- KBa2P5 (potassium barium phosphide) [Cmc21, #36]: r2SCAN+rVV10 K 3p electron count per atom (filled states) 6.0, VBM-referenced center of mass of the occupied K 3p partial DOS -15.02 eV, Ba 5p electron count per atom (filled states) 6.0, VBM-referenced center of mass of the occupied Ba 5p partial DOS -13.60 eV, P 3p electron count per atom (filled states) 4.0, VBM-referenced center of mass of the occupied P 3p partial DOS -3.39 eV
- C18H17NO2S [P21, #4]: r2SCAN+rVV10 C 2p electron count per atom (filled states) 2.8, VBM-referenced center of mass of the occupied C 2p partial DOS -5.40 eV, H 1s electron count per atom (filled states) 0.7, VBM-referenced center of mass of the occupied H 1s partial DOS -6.13 eV, O 2p electron count per atom (filled states) 4.5, VBM-referenced center of mass of the occupied O 2p partial DOS -4.45 eV
- V3Ga [P4/mmm]: DFT (r2SCAN) V 3d electron count per atom (filled states) 3.9, vanadium 3d band centre (filled states only, Fermi level at zero) -1.59 eV, Ga 4s electron count per atom (filled states) 1.2, gallium 4s band centre (filled states only, Fermi level at zero) -7.24 eV, Ga 4p electron count per atom (filled states) 2.7, gallium 4p band centre (filled states only, Fermi level at zero) -2.94 eV
- K3RuCl6 (potassium ruthenium chloride) [P21/c, #14]: r2SCAN+rVV10 K 3p electron count per atom (filled states) 6.0, VBM-referenced center of mass of the occupied K 3p partial DOS -13.05 eV, Ru 4d electron count per atom (filled states) 6.5, VBM-referenced center of mass of the occupied Ru 4d partial DOS -2.38 eV, Cl 3p electron count per atom (filled states) 5.6, VBM-referenced center of mass of the occupied Cl 3p partial DOS -3.15 eV
- Zr3NbSn2C2 (zirconium niobium tin carbide) [P3m1, #156]: DFT (r2SCAN) Sn 5p electron count per atom (filled states) 2.7, tin 5p band centre (filled states only, Fermi level at zero) -3.17 eV, C 2p electron count per atom (filled states) 3.2, carbon 2p band centre (filled states only, Fermi level at zero) -3.75 eV
- LaRuGa3 [Pm-3m]: DFT (r2SCAN) Ga 4s electron count per atom (filled states) 1.1, gallium 4s band centre (filled states only, Fermi level at zero) -6.19 eV, Ga 4p electron count per atom (filled states) 2.0, gallium 4p band centre (filled states only, Fermi level at zero) -2.99 eV
- MgRh2 [P63/mmc]: DFT (r2SCAN) Rh 4d electron count per atom (filled states) 8.4, rhodium 4d band centre (filled states only, Fermi level at zero) -2.70 eV
- C13H18N2O [P21, #4]: r2SCAN+rVV10 N 2p electron count per atom (filled states) 3.5, VBM-referenced center of mass of the occupied N 2p partial DOS -4.85 eV
- Pd2ZnAl intermetallic [P4/mmm, #123]: DFT (r2SCAN) Pd 4d electron count per atom (filled states) 9.5, palladium 4d band centre (filled states only, Fermi level at zero) -3.77 eV, Zn 3d electron count per atom (filled states) 10, zinc 3d band centre (filled states only, Fermi level at zero) -7.61 eV, Al 3p electron count per atom (filled states) 2.3, aluminum 3p band centre (filled states only, Fermi level at zero) -4.23 eV
- Ca2(O2)F5 [Cmmm]: DFT (r2SCAN) O 2p electron count per atom (filled states) 3.4, VBM-referenced center of mass of the occupied O 2p partial DOS -7.04 eV, F 2p electron count per atom (filled states) 5.7, VBM-referenced center of mass of the occupied F 2p partial DOS -1.24 eV
- CdH10C8O12 [P-1]: r2SCAN+rVV10 Cd 4d electron count per atom (filled states) 10, VBM-referenced center of mass of the occupied Cd 4d partial DOS -6.83 eV, H 1s electron count per atom (filled states) 0.4, VBM-referenced center of mass of the occupied H 1s partial DOS -8.25 eV, C 2p electron count per atom (filled states) 2.2, VBM-referenced center of mass of the occupied C 2p partial DOS -6.13 eV
- Mg5Ga2Sn intermetallic [I4/mcm, #140]: DFT (r2SCAN) Ga 4s electron count per atom (filled states) 1.6, gallium 4s band centre (filled states only, Fermi level at zero) -6.38 eV, Ga 4p electron count per atom (filled states) 3.4, gallium 4p band centre (filled states only, Fermi level at zero) -2.71 eV, Sn 5s electron count per atom (filled states) 1.8, tin 5s band centre (filled states only, Fermi level at zero) -7.70 eV